Calculated properties

| compound | case | functional | remark | result |
|---|---|---|---|---|
| the reaction Al(CH3)2* + RuF5* → Al(CH3)2F* + RuF4* on Ru(0001) | - | rev-vdW-DF2 | this method missed its lab check; only an estimate, as no saddle converged; a reactant or product has no intact minimum; the top lies below the separated reactants or products | activation energy relative to the separately adsorbed reactants -0.28 eV |
| surface step NH3* + F* → NH2* + HF* on an Mo(321) slab carrying 7.2 preadsorbed F atoms per nm² | supercell area of 1.11 nm² | rev-vdW-DF2 | this method missed its lab check on clean surfaces' barriers | activation energy relative to the separately adsorbed reactants 1.38 eV; ETS(covered) − ETS(clean), both relative to the gas phase 0.67 eV |